Relaxed structures from a DFT study of W on Zr's site in HfZrO4 (P-1)

They can include metastable forms and reference structures, such as a clean host or a free molecule. Learned potentials proposed many of the starting structures, and made any amorphous part.

A periodic cell (Hf24O96WZr23, charge -3, atomic moments summing to 1 μB), relaxed in r2SCAN with forces of up to 0.12 eV/Å left:
144
Lattice="4.2063 -10.4216 -5.2528 -4.2767 -10.3946 5.2606 -6.9153 -0.0147 -10.4522" pbc="T T T"
Zr -3.458 -10.609 -14.153
O -2.604 -9.001 -12.944
W -0.805 -10.193 -12.535
O -4.292 -11.302 -12.274
O -4.321 -6.12 -12.279
Hf -3.113 -12.777 -11.537
Hf -3.109 -7.62 -11.516
O -4.855 -13.914 -11.254
O -4.874 -8.676 -11.246
O -6.757 -16.893 -10.583
O -6.719 -11.695 -10.579
O -1.599 -11.681 -10.568
O -6.721 -6.504 -10.575
O -6.661 -1.315 -10.574
O -2.215 -9.001 -10.177
O -4.009 -17.142 -9.813
O -3.938 -12.122 -9.675
O -3.95 -6.891 -9.649
Hf -5.623 -13.223 -9.37
Hf -0.513 -8.106 -9.396
Hf -5.614 -8.039 -9.359
Hf -5.579 -2.857 -9.384
Hf -5.617 -18.483 -9.315
Zr -2.747 -15.837 -8.968
Zr -2.698 -10.617 -8.976
Zr -7.845 -15.859 -8.921
Zr -7.852 -10.63 -8.926
Zr -7.832 -5.452 -8.94
Zr -2.685 -5.449 -8.945
O -4.437 -14.668 -8.615
O 0.707 -9.557 -8.64
O -4.472 -9.544 -8.643
O -4.414 -4.339 -8.647
O -6.273 -11.762 -7.964
O -1.115 -11.764 -7.958
O -6.252 -6.569 -7.95
O -1.124 -6.586 -7.964
O -6.264 -16.938 -7.94
O -6.15 -1.445 -7.917
O -6.772 -14.255 -7.713
O -1.633 -14.245 -7.733
O -6.769 -9.061 -7.712
O -1.592 -9.088 -7.679
O -6.741 -3.878 -7.717
O -8.606 -6.155 -7.1
O -3.481 -16.494 -7.048
O -8.578 -11.299 -7.014
O -3.436 -11.298 -7.03
O 1.714 -11.297 -7.029
O -3.415 -6.097 -7.019
Zr -5.191 -15.376 -6.734
Zr -5.174 -10.196 -6.721
Zr -0.017 -10.2 -6.738
Zr -5.14 -4.978 -6.738
Hf -2.423 -18.087 -6.368
Hf -7.392 -12.786 -6.292
Hf -2.273 -12.797 -6.322
Hf -7.373 -7.577 -6.287
Hf -2.238 -7.606 -6.311
O -4.09 -19.187 -5.961
O -9.108 -13.905 -6.016
O -3.977 -13.877 -6.014
O -3.942 -8.696 -6.022
O 1.162 -8.666 -6.047
O -3.943 -3.469 -6.032
O -9.04 -8.739 -5.913
O -0.763 -16.933 -5.391
O -5.817 -11.711 -5.365
O -5.793 -6.481 -5.35
O -0.678 -6.49 -5.353
O -5.845 -16.866 -5.314
O -0.69 -11.706 -5.345
O -1.168 -14.356 -5.121
O -6.312 -14.333 -5.093
O -6.271 -9.092 -5.113
O -1.137 -9.143 -5.095
O -6.265 -3.92 -5.106
O -1.125 -3.945 -5.118
O -3.075 -17.373 -4.458
O 2.121 -6.927 -4.459
O -8.147 -12.186 -4.421
O 2.148 -12.159 -4.437
O -3.012 -12.15 -4.417
O -2.998 -6.953 -4.421
O -2.943 -1.783 -4.378
Hf 0.43 -13.227 -4.16
Hf -4.766 -13.186 -4.127
Hf -4.721 -8.049 -4.124
Hf 0.437 -8.038 -4.142
Hf -4.712 -2.77 -4.149
Zr -1.87 -15.863 -3.747
Zr -1.805 -10.646 -3.702
Zr -1.82 -5.431 -3.714
Zr -7.14 -10.54 -3.579
O -3.58 -14.732 -3.433
O 1.575 -14.739 -3.446
O -3.504 -9.532 -3.422
O 1.612 -9.529 -3.443
O -3.554 -4.343 -3.438
O -8.218 -8.765 -3.125
O -0.276 -16.974 -2.766
O -5.393 -6.563 -2.755
O -5.342 -11.766 -2.696
O -0.214 -11.78 -2.737
O -0.231 -6.571 -2.738
O -0.756 -19.463 -2.506
O -5.877 -14.259 -2.478
O -0.734 -14.268 -2.498
O -5.754 -9.059 -2.45
O -0.704 -9.066 -2.491
O -0.705 -3.857 -2.504
O -2.579 -16.496 -1.82
O -2.521 -11.304 -1.795
O -2.548 -6.098 -1.806
O -7.625 -11.286 -1.671
Zr -4.29 -15.392 -1.513
Zr 0.852 -15.393 -1.525
Zr -4.273 -10.213 -1.509
Zr 0.903 -10.186 -1.54
Zr -4.29 -5 -1.522
Zr 0.885 -4.998 -1.536
Hf -1.383 -17.998 -1.09
Hf -6.488 -12.787 -1.059
Hf -1.359 -12.807 -1.086
Hf -1.364 -7.603 -1.089
Hf -1.337 -2.387 -1.069
O -3.084 -13.881 -0.791
O -3.063 -8.7 -0.785
O -3.057 -3.479 -0.805
O -4.91 -11.698 -0.075
O -0.352 -19.505 0.069
O -0.277 -14.325 0.123
O -5.41 -9.148 0.139
O -0.276 -9.126 0.12
O -0.242 -3.939 0.104
O -2.126 -12.139 0.814
O -2.142 -6.925 0.773
Hf -3.842 -13.223 1.114
Hf -3.856 -8.019 1.08
Zr -6.061 -10.63 1.553
O -2.668 -14.729 1.814
O -2.651 -9.492 1.845
O -4.468 -11.758 2.533
Zr -3.376 -10.167 3.77

A periodic cell (Hf12O48WZr11, charge -3, net moment 1 μB), relaxed in HSE06 with forces of up to 0.18 eV/Å left:
72
Lattice="-6.0065 5.1987 -5.2178 -6.0416 -5.2094 -5.2139 -3.3502 0.0228 10.493" pbc="T T T"
W -10.035 0.449 -7.303
O -8.451 -0.776 -6.904
Hf -7.333 -2.349 -6.325
Hf -7.397 2.793 -6.324
O -9.098 1.697 -5.982
O -6.329 -3.912 -5.173
O -10.961 -1.302 -5.209
O -6.232 1.267 -5.095
O -11.483 1.385 -4.942
O -8.061 -1.75 -4.367
O -8.082 3.459 -4.417
Hf -9.826 -2.753 -4.134
Hf -9.807 2.346 -4.116
Zr -12.025 -0.186 -3.683
Zr -6.883 -0.226 -3.676
O -8.596 0.873 -3.369
O -10.446 -1.313 -2.685
O -5.308 -1.31 -2.688
O -5.254 3.898 -2.728
O -5.925 -3.822 -2.557
O -5.777 1.403 -2.482
O -10.895 1.347 -2.426
O -7.595 -0.863 -1.759
O -2.497 -0.834 -1.794
O -7.608 4.335 -1.824
O -12.741 -0.823 -1.714
Zr -9.32 0.222 -1.45
Zr -4.226 0.239 -1.516
Zr -14.453 0.275 -1.423
Hf -6.395 -2.416 -1.058
Hf -6.383 2.901 -1.05
Hf -11.557 -2.355 -1.023
O -3.065 1.807 -0.851
O -8.163 -3.461 -0.783
O -8.13 1.749 -0.757
O -9.943 -1.301 -0.15
O -4.862 -1.242 -0.096
O -5.346 1.271 0.133
O -10.481 1.319 0.155
O -7.23 3.534 0.828
O -12.217 -1.864 0.932
O -7.203 -1.687 0.853
Hf -8.942 -2.763 1.135
O -13.34 0.48 1.075
Hf -8.911 2.407 1.116
Zr -6.002 -0.196 1.542
Zr -0.842 -0.193 1.487
Zr -11.357 -0.074 1.681
O -7.787 -4.333 1.837
O -7.701 0.919 1.838
O -2.616 0.856 1.77
O -4.44 -1.343 2.509
O -9.563 3.892 2.523
O -9.51 -1.318 2.558
O -10.085 -3.823 2.744
O -4.88 1.395 2.747
O -9.984 1.391 2.782
O -6.677 -0.752 3.489
Zr -8.467 0.245 3.742
Zr -3.296 0.26 3.698
Hf -5.549 -2.356 4.147
O -7.366 -3.254 4.265
O -7.282 1.798 4.443
O -3.969 -1.225 5.114
O -9.152 3.928 5.126
O -9.116 -1.22 5.184
O -4.439 1.277 5.351
O -6.241 -1.767 6.08
Hf -7.993 -2.814 6.343
Hf -7.994 2.431 6.348
Zr -5.094 -0.185 6.776
O -6.869 0.838 7.031

A periodic cell (Hf12O48WZr11, charge -4), relaxed in HSE06 with forces of up to 0.11 eV/Å left:
72
Lattice="-6.0065 5.1987 -5.2178 -6.0416 -5.2094 -5.2139 -3.3502 0.0228 10.493" pbc="T T T"
W -10.261 0.257 -7.376
O -8.575 -0.911 -6.98
Hf -7.379 -2.386 -6.325
Hf -7.496 2.738 -6.321
O -9.186 1.643 -5.969
O -10.981 -1.273 -5.262
O -6.315 -3.951 -5.205
O -6.262 1.199 -5.095
O -11.556 1.411 -4.877
O -8.108 -1.764 -4.393
O -8.077 3.394 -4.435
Hf -9.831 -2.82 -4.121
Hf -9.787 2.307 -4.125
Zr -6.904 -0.28 -3.674
Zr -12.044 -0.206 -3.695
Zr -6.669 5.018 -3.627
O -8.618 0.829 -3.35
O -10.48 -1.365 -2.698
O -5.294 -1.307 -2.705
O -5.164 3.679 -2.685
O -6.075 -3.69 -2.572
O -5.846 1.3 -2.477
O -10.912 1.289 -2.398
O -12.825 -0.934 -1.806
O -7.647 -0.928 -1.788
O -2.55 -0.887 -1.837
O -7.577 4.31 -1.809
Zr -4.252 0.224 -1.521
Zr -14.531 0.203 -1.45
Zr -9.344 0.196 -1.442
Hf -6.423 -2.417 -1.025
Hf -6.399 2.84 -1.042
O -3.07 1.727 -0.795
O -8.188 -3.507 -0.74
O -8.131 1.692 -0.744
O -10.032 -1.314 -0.131
O -4.895 -1.244 -0.084
O -5.369 1.265 0.137
O -10.453 1.292 0.164
O -12.368 -1.765 0.776
O -7.297 -1.646 0.792
O -7.258 3.524 0.808
Hf -8.982 -2.792 1.124
Hf -8.919 2.362 1.138
Zr -6.017 -0.253 1.539
Zr -11.398 -0.13 1.674
O -2.626 0.858 1.811
O -7.783 -4.282 1.898
O -7.682 0.912 1.86
O -12.4 1.626 2.084
O -4.455 -1.378 2.519
O -9.597 -1.341 2.54
O -9.615 3.863 2.49
O -10.102 -3.846 2.747
O -9.949 1.339 2.826
O -4.921 1.323 2.751
O -6.807 -0.989 3.346
Zr -8.486 0.175 3.737
Zr -3.288 0.224 3.673
Hf -5.559 -2.389 4.179
Hf -5.565 2.823 4.153
O -7.244 1.63 4.462
O -7.223 -3.582 4.551
O -3.981 -1.278 5.098
O -9.12 3.869 5.088
O -9.157 -1.289 5.154
O -4.467 1.259 5.351
O -6.397 -1.51 5.89
Hf -8.054 2.356 6.306
Hf -8.031 -2.882 6.402
Zr -5.149 -0.212 6.742
O -6.841 0.932 7.107

A periodic cell (Hf12O48WZr11, charge -3, net moment 1 μB), relaxed in DD-RSH-CAM with forces of up to 0.32 eV/Å left:
72
Lattice="-6.0065 5.1987 -5.2178 -6.0416 -5.2094 -5.2139 -3.3502 0.0228 10.493" pbc="T T T"
W -10.02 0.464 -7.306
O -8.452 -0.795 -6.93
Hf -7.338 -2.353 -6.323
Hf -7.4 2.797 -6.319
O -9.081 1.684 -5.96
O -6.316 -3.91 -5.17
O -10.978 -1.317 -5.206
O -6.219 1.268 -5.085
O -11.474 1.392 -4.931
O -8.072 -1.731 -4.385
O -8.092 3.479 -4.431
Hf -9.826 -2.756 -4.133
Hf -9.803 2.348 -4.111
Zr -12.028 -0.186 -3.687
Zr -6.891 -0.227 -3.678
O -8.585 0.891 -3.347
O -10.46 -1.31 -2.691
O -5.32 -1.303 -2.701
O -5.273 3.9 -2.737
O -5.913 -3.815 -2.557
O -5.762 1.4 -2.471
O -10.878 1.343 -2.414
O -7.61 -0.883 -1.784
O -2.508 -0.851 -1.814
O -7.62 4.319 -1.841
O -12.753 -0.841 -1.737
Zr -4.222 0.237 -1.516
Zr -9.315 0.218 -1.448
Zr -14.447 0.273 -1.425
Hf -6.401 -2.416 -1.059
Hf -6.393 2.9 -1.051
Hf -11.559 -2.355 -1.023
O -8.153 -3.481 -0.764
O -3.054 1.785 -0.829
O -8.121 1.728 -0.739
O -9.949 -1.306 -0.157
O -4.873 -1.246 -0.107
O -5.334 1.266 0.141
O -10.472 1.322 0.167
O -7.213 -1.668 0.83
O -7.249 3.558 0.806
O -12.224 -1.844 0.912
Hf -8.936 -2.763 1.135
O -13.329 0.492 1.098
Hf -8.906 2.408 1.116
Zr -6.008 -0.197 1.539
Zr -0.842 -0.191 1.489
Zr -11.363 -0.07 1.679
O -2.6 0.875 1.794
O -7.775 -4.317 1.856
O -7.689 0.937 1.858
O -4.455 -1.339 2.499
O -9.583 3.891 2.511
O -9.522 -1.317 2.551
O -10.07 -3.829 2.755
O -9.971 1.386 2.792
O -4.866 1.391 2.758
O -6.694 -0.776 3.462
Zr -8.46 0.244 3.744
Zr -3.29 0.259 3.7
Hf -5.552 -2.354 4.144
O -7.356 -3.273 4.282
O -7.27 1.774 4.462
O -3.983 -1.227 5.103
O -9.156 3.932 5.12
O -9.131 -1.221 5.175
O -4.427 1.28 5.36
O -6.257 -1.744 6.06
Hf -7.992 -2.816 6.339
Hf -7.989 2.432 6.349
Zr -5.102 -0.183 6.773
O -6.855 0.861 7.056

A periodic cell (Hf12O48WZr11, charge -4), relaxed in DD-RSH-CAM with forces of up to 0.23 eV/Å left:
72
Lattice="-6.0065 5.1987 -5.2178 -6.0416 -5.2094 -5.2139 -3.3502 0.0228 10.493" pbc="T T T"
W -10.261 0.254 -7.398
O -8.583 -0.933 -7.006
Hf -7.382 -2.389 -6.324
Hf -7.492 2.75 -6.31
O -9.172 1.645 -5.968
O -11.001 -1.291 -5.257
O -6.302 -3.948 -5.198
O -6.245 1.199 -5.083
O -11.547 1.416 -4.869
O -8.119 -1.746 -4.412
O -8.087 3.41 -4.448
Hf -9.829 -2.82 -4.119
Hf -9.78 2.307 -4.128
Zr -6.907 -0.28 -3.674
Zr -12.049 -0.206 -3.697
Zr -6.675 5.024 -3.625
O -8.603 0.845 -3.333
O -10.495 -1.362 -2.705
O -5.304 -1.302 -2.711
O -5.193 3.679 -2.693
O -6.071 -3.687 -2.576
O -5.83 1.294 -2.464
O -10.894 1.285 -2.391
O -2.56 -0.901 -1.857
O -12.832 -0.944 -1.822
O -7.659 -0.946 -1.809
O -7.585 4.298 -1.822
Zr -4.248 0.223 -1.517
Zr -14.525 0.206 -1.45
Zr -9.341 0.193 -1.441
Hf -6.431 -2.419 -1.022
Hf -6.411 2.835 -1.038
O -3.059 1.709 -0.776
O -8.178 -3.529 -0.721
O -8.122 1.67 -0.722
O -10.034 -1.322 -0.143
O -4.91 -1.246 -0.093
O -5.358 1.264 0.145
O -10.443 1.29 0.17
O -12.37 -1.755 0.758
O -7.306 -1.631 0.778
O -7.277 3.543 0.792
Hf -8.977 -2.794 1.126
Hf -8.919 2.364 1.139
Zr -6.024 -0.252 1.538
Zr -11.404 -0.133 1.674
O -2.613 0.876 1.834
O -7.771 -4.269 1.916
O -7.674 0.926 1.88
O -12.391 1.626 2.076
O -4.471 -1.377 2.507
O -9.603 -1.341 2.535
O -9.633 3.864 2.482
O -10.089 -3.848 2.757
O -9.945 1.341 2.837
O -4.907 1.321 2.761
O -6.816 -0.996 3.335
Zr -8.482 0.177 3.741
Zr -3.284 0.221 3.675
Hf -5.562 -2.391 4.175
Hf -5.565 2.822 4.15
O -7.236 1.618 4.477
O -7.217 -3.59 4.564
O -9.172 -1.281 5.145
O -3.996 -1.279 5.088
O -9.119 3.879 5.088
O -4.457 1.261 5.361
O -6.395 -1.506 5.885
Hf -8.046 2.357 6.308
Hf -8.026 -2.872 6.402
Zr -5.152 -0.207 6.741
O -6.83 0.944 7.124
